Sc₅Ti₃N₈(011̄2) surface (R3̄m, rhombohedral) by DFT (r2SCAN) => surface energy 1.42 J/m2
NaGdTi₂O₆(010) surface (Pmn2₁, orthorhombic) by r2SCAN+U => surface energy 1.08 J/m2
TeCl(401̄) surface (C2/m, monoclinic) by r2SCAN+rVV10 => surface energy 0.18 J/m2
VFeSb(101̄3) surface (P6₃/mmc, hexagonal) by DFT (r2SCAN) => surface energy 0.78 J/m2
antifluorite Rb₂Se(111) surface by DFT (r2SCAN) => surface energy 0.16 J/m2
Ta₂WRu(111) surface (Fm3̄m, cubic) by DFT (r2SCAN) => surface energy 3.40 J/m2
CaPd₃Si₂(113̄) surface (C2/m, monoclinic) by DFT (r2SCAN) => surface energy 1.18 J/m2
MgAgBi(210) surface (F4̄3m, cubic) by r2SCAN+rVV10 => surface energy 0.76 J/m2